Calculated properties

## Co2CrBr6 in Pnnm
PBE+U results
stabilization energy of the best altermagnetic state over the best non-altermagnetic state: 7.0 meV per magnetic atom
mean altermagnetic spin-splitting energy ⟨ΔE⟩: 0.041 eV
largest altermagnetic splitting between spin-up and spin-down bands: 0.36 eV